| Compound | Symmetry | Case | Theory | Remark | Result |
|---|---|---|---|---|---|
| Sn₆H₁₈F₂N₂Pd | C2/m, monoclinic | at 6 GPa | hybrid DFT (HSE06) | - | calculated bandgap energy 2.4 eV |
| Ag3NbSe2Te2 | Fmm2 | - | TM | - | electron effective mass 0.67 m_e |
| CrPt4Ni3 | I4/mmm | -3.6% uniaxial strain along [001], other dimensions held | DFT-LDA | doubtful | MAE per atom (> 0 for easy axis) -0.097 meV per atom; magnetocrystalline anisotropy energy per unit volume (positive values favor an easy axis) -1.277 MJ/m³; atomic orbital magnetic moment (most magnetic element) 0.051 μB; strain-induced change in total energy 19.30 meV per atom; stress along the uniaxial loading direction (positive for tension) -14.07 GPa |
| Cr₂Sr₃C₈ | R-3m, rhombohedral | - | DFT (r2SCAN) | doubtful: the average over energy may be far from the value at the Fermi level itself, and can even change the other way | average DOS within approximately ±0.4 eV of the Fermi level 0.559 states/eV per atom |